DFT results

Compound & Symmetry & System & Functional & Remark & Result \\
\hline
rhombohedral Co$_4$Fe(0001) slab & R$\bar{3}$m & 12.0 Å thick & PBEsol & - & avg. NN distance r$_{NN}$ 2.325 Å; slab thickness d between the centres of the outermost atoms 10.91 Å; separation of the closest pair of atoms 2.261 Å \\
Ca6S5 & C2/m & (010) surface, 6.0 Å film & HSE06 & - & avg. NN distance r$_{NN}$ 2.792 Å; slab thickness d between the centres of the outermost atoms 3.963 Å; separation of the closest pair of atoms 2.757 Å \\
rhombohedral lithium indium diselenide(10$\bar{1}$0) slab & R$\bar{3}$m & 7.9 Å thick & PBEsol & - & avg. NN distance r$_{NN}$ 2.593 Å; slab thickness d between the centres of the outermost atoms 7.389 Å; separation of the closest pair of atoms 2.449 Å \\
rhombohedral Ta$_7$V$_6$(10$\bar{1}$1) slab & R$\bar{3}$m & 4.3 Å thick & r²SCAN & - & avg. NN distance r$_{NN}$ 2.517 Å; slab thickness d between the centres of the outermost atoms 3.154 Å; separation of the closest pair of atoms 2.303 Å \\
rhombohedral C$_4$Hf$_2$NbTi(11$\bar{2}$0) slab & R3m & 4.8 Å thick & r²SCAN & - & avg. NN distance r$_{NN}$ 2.174 Å; slab thickness d between the centres of the outermost atoms 3.234 Å; separation of the closest pair of atoms 2.088 Å \\
1T-TaS2 & P-3m1 & sheet, 1 layer & r²SCAN+D3(BJ) & - & avg. NN distance r$_{NN}$ 2.468 Å; thickness between the outermost atoms 3.029 Å; lattice parameter along the a axis 3.375 Å \\
monoclinic Ta$_4$Ti$_4$W$_3$(110) slab & C2/m & 4.5 Å thick & r²SCAN & - & avg. NN distance r$_{NN}$ 2.559 Å; slab thickness d between the centres of the outermost atoms 3.400 Å; separation of the closest pair of atoms 2.528 Å \\
GaAlSeS & P-3m1 & sheet, 1 layer & HSE06+D3 & - & avg. NN distance r$_{NN}$ 2.385 Å; thickness between the outermost atoms 4.731 Å; lattice parameter along the a axis 3.652 Å \\
Zr2Ta3C5 & I4/mmm & (001) surface, 11.3 Å film & r²SCAN & - & avg. NN distance r$_{NN}$ 2.214 Å; slab thickness d between the centres of the outermost atoms 8.907 Å; separation of the closest pair of atoms 2.190 Å \\
FeIr2 & C2/m & (100) surface, 18.6 Å film & PBEsol & not the ground state & avg. NN distance r$_{NN}$ 2.550 Å; slab thickness d between the centres of the outermost atoms 17.27 Å; separation of the closest pair of atoms 2.503 Å \\
NbNi$_2$ & - & (001) slab, thickness t ≈ 11 Å (ordered-cell indices), V substitution at the outermost Nb sites & PBEsol & - & avg. NN distance r$_{NN}$ 2.445 Å; thickness between the outermost atoms 8.491 Å; minimum distance d$_{min}$ from a substitution site to any atom in the rest of the slab 2.409 Å \\
tetragonal Co$_4$Ge$_4$Sn$_2$Y(001) slab & I$\bar{4}$2m & 8.3 Å thick & r²SCAN & - & avg. NN distance r$_{NN}$ 2.382 Å; slab thickness d between the centres of the outermost atoms 7.773 Å; separation of the closest pair of atoms 2.266 Å \\
trigonal Cd$_2$HgSe$_2$Te(11$\bar{2}$0) slab & P3m1 & 8.8 Å thick & r²SCAN & - & avg. NN distance r$_{NN}$ 2.644 Å; slab thickness d between the centres of the outermost atoms 7.663 Å; separation of the closest pair of atoms 2.597 Å \\
tetragonal CuRh$_3$(100) slab & I4/mmm & 3.7 Å thick & r²SCAN & - & avg. NN distance r$_{NN}$ 2.549 Å; slab thickness d between the centres of the outermost atoms 2.200 Å; separation of the closest pair of atoms 2.525 Å \\
tetragonal Pd$_5$Zr$_3$(110) slab & P4/mmm & 7.3 Å thick & r²SCAN & - & avg. NN distance r$_{NN}$ 2.719 Å; slab thickness d between the centres of the outermost atoms 4.843 Å; separation of the closest pair of atoms 2.663 Å \\
monoclinic AsGa$_2$InSb$_2$(010) slab & Cm & 6.5 Å thick & r²SCAN & - & avg. NN distance r$_{NN}$ 2.556 Å; slab thickness d between the centres of the outermost atoms 5.058 Å; separation of the closest pair of atoms 2.426 Å \\